{"formula": "ZrTi₂S₃H₃Br₃", "sg": "Cm, #8", "xc": "LDA", "average volume per atom [Å3/atom]": 15.4}
{"formula": "MgCN₂", "sg": "Pnma, #62", "xc": "HSE06+BSE", "binding energy of the first direct exciton [eV]": 1.252, "energy of the lowest optically active exciton [eV]": 4.949, "real part of the complex refractive index at 589 nm with excitonic effects": 1.905}
{"formula": "HgSb₂Se₂Cl₂", "sg": "C2/m, #12", "case": "+1.6% biaxial strain parallel to (001)", "xc": "optB88-vdW", "average volume per atom [Å3/atom]": 27.7}
{"formula": "SnSi₂", "sg": "Imma, #74", "case": "-1.5% biaxial strain parallel to (001)", "xc": "LDA", "density of states within about 0.2 eV of the Fermi energy [states/eV per atom]": 0.139}
{"formula": "Hf2Si", "sg": "I4/mcm", "case": "+1.2% biaxial strain in the (001) plane", "xc": "HSE", "calculated E_gap [eV]": 0.00}
{"formula": "CaRh3GaGe", "sg": "P-6m2", "xc": "optB88-vdW", "average volume per atom [Å3/atom]": 17.4}
{"formula": "Mg₃Hg₃Zn₂O₈", "sg": "P4mm, #99", "xc": "HSE", "density of states within about 0.4 eV of the Fermi energy [states/eV per atom]": 0.040}
{"formula": "Sn₂PbSiO₈", "sg": "Cmm2, #35", "xc": "HISS", "calculated E_gap [eV]": 3.21}
{"formula": "kiddcreekite Cu₆SnWS₈", "lab value": "density = 4.934 g/cm³ (kiddcreekite, cubic, X-ray density), a = 10.856 Å (kiddcreekite, X-ray diffraction)", "xc": "r²SCAN", "calculated density [g cm⁻³]": 4.948, "mean nearest-neighbour (NN) spacing [angstrom]": 2.294, "unit cell dimension a [angstrom]": 10.81, "mean separation ⟨d⟩ between sulfur and its 4 closest neighbors [angstrom]": 2.320}
{"formula": "SnGe2", "sg": "P-3m1", "xc": "r2SCAN+SOC", "average volume per atom [Å3/atom]": 26.8}
{"formula": "InGa4As2Sb3", "sg": "Imm2", "case": "+2% biaxial strain in the (001) plane, other dimensions held", "xc": "GGA-PBEsol", "energy difference ΔE with respect to the unstrained lattice [meV per atom]": 8.008, "average in-plane stress (tensile positive) [GPa]": 2.253}
{"formula": "BeHg₂Cd₂S₅", "sg": "Imm2, #44", "xc": "r²SCAN", "electron effective mass m* [m₀]": 0.14}
{"formula": "Ba4SrTe5", "sg": "R-3m", "xc": "PET-OMat-S (machine-learned potential)", "frequency of the lowest Γ-point optical mode (negative values denote imaginary frequencies) [cm-1]": 33.58, "lattice thermal conductivity (κxx + κyy + κzz)/3 at 300 K [W/(m·K)]": 3.957, "lattice thermal conductivity κ⊥ (normal to c) at 300 K [W/(m·K)]": 3.965, "c-axis κ_lat at 300 K [W/(m·K)]": 3.940, "mean phonon thermal conductivity κph at 300 K, excluding phonon-isotope scattering [W/(m·K)]": 4.033}
{"formula": "Ga₅P₂Sb₃", "sg": "I4̄m2, #119", "xc": "TASK", "electron effective mass m* [m₀]": 0.09}
{"formula": "In3Al2P3Sb2", "sg": "R3m", "case": "+2.25% shear strain between [11-20] and [0001]", "xc": "HSE", "calculated direct gap Eg,dir [eV]": 0.230, "energy difference ΔE with respect to the unstrained lattice [meV per atom]": 1.255, "shearing stress (τ) [GPa]": 0.660}
{"formula": "NbPtAl₂", "sg": "P4/mmm, #123", "case": "+0.75% uniaxial strain parallel to [001]", "xc": "LDA", "density of states within about 0.2 eV of the Fermi energy [states/eV per atom]": 0.463, "average electron speed at the Fermi level [10⁵ m/s]": 4.269}